Computed values

DFT (r2SCAN) run on Pd₃Rh (space group Pmmn) (remark: doubtful: the run may have ended in a false, metastable or unconverged electronic or spin state) finished: mean density of states in a window of roughly ±0.2 eV centred on E_F = 2.176 states/eV per atom, largest atomic spin magnetic moment = 0.000 μB